Computed values

Crystal; Space group; System; Functional; E_surf [J/m²]
pentaniobium trisilicide; No. 140; (1 0 0) surface; DFT (PBEsol); 2.8